Simulation summary

According to r2SCAN, CaSnB (P$\bar{6}$m2) has a calculated bandgap energy of 0.0 eV.
According to r2SCAN+rVV10, K$_{3}$Pm$_{3}$ThSe$_{8}$ (R$\bar{3}$m) (remark: 4f levels left out) has a calculated bandgap energy of 2.3 eV.